At the PBE level, As substituting for Te (site 1 of 6) in CdHgZnTe3 [P1] (1 in 18) (remark: doubtful: it includes the strain energy of another functional's geometry) shows a substitution energy of 1.11 eV.